formula & system & theory & remark & thermochemical threshold energy at 0 K [eV] \\
\hline
gas-phase electron-impact dissociative ionization PbS$_2$ + e⁻ → S⁺ + PbS + 2e⁻ & - & B2GP-PLYP-D3(BJ)//ωB97X-D3(BJ) & not checked against measurements & 11.98 \\
process AlCl(g) + e⁻ → Al(g) + Cl⁺(g) + 2e⁻ & - & PBE0-D3(BJ)//ωB97X-D3(BJ) & not checked against measurements & 18.08 \\
gas-phase dissociative electron attachment e⁻ + SnMeBr2 → SnBr2 + CH3⁻ & - & PBE0-D3(BJ)//ωB97X-D3(BJ) & not checked against measurements & 1.11 \\
gas-phase dissociative electron attachment e⁻ + MoCl4(OEt) → MoCl3(OEt)⁻ + Cl & - & ωB97M-V//ωB97X-D3(BJ) & not checked against measurements; far from the other functionals & -0.22 \\
the gas-phase dissociative electron attachment e⁻ + AlMe2(OMe) → AlMe(OMe) + CH3⁻ & - & B2GP-PLYP-D3(BJ)//ωB97X-D3(BJ) & not checked against measurements & 3.48 \\
gas-phase dissociative electron attachment e⁻ + MoCl4(NEt2) → MoCl3(NEt2) + Cl⁻ & - & PBE0-D3(BJ)//ωB97X-D3(BJ) & not checked against measurements & -1.15 \\
gas-phase dissociative ionization e⁻ + SiF3(NHMe) → SiF3⁺ + NHMe + 2 e⁻ & - & ωB97M-V//ωB97X-D3(BJ) & not checked against measurements & 13.86 \\
the gas-phase dissociative ionization e⁻ + AgCl(NH3) → Ag(NH3) + Cl⁺ + 2 e⁻ & - & PBE0-D3(BJ)//ωB97X-D3(BJ) & not checked against measurements & 17.10 \\
gas-phase EI fragmentation Si(O)H(OH) + e⁻ → [Si(O)H]⁺ (rearrangement ion) + OH + 2e⁻ & - & ωB97M-V//ωB97X-D3(BJ) & not checked against measurements & 11.42 \\
the gas-phase dissociative ionization e⁻ + HNiPr2 → CH3CHNHCH(CH3)2⁺ + CH3 + 2 e⁻ & parent molecule: diisopropylamine & B2GP-PLYP-D3(BJ)//ωB97X-D3(BJ) & this method's mean absolute error is over its lab check's limit & 8.37 \\
gas-phase ion-pair formation e⁻ + BMe3(PH3) → BMe2(PH3)⁺ + CH3⁻ + e⁻ & - & ωB97M-V//ωB97X-D3(BJ) & not checked against measurements & 9.01 \\
electron-impact fragmentation of WO(OH)$_2$ gas into the positive ion WO(OH)⁺ and the negative ion OH⁻ & - & B2GP-PLYP-D3(BJ)//ωB97X-D3(BJ) & not checked against measurements & 11.62 \\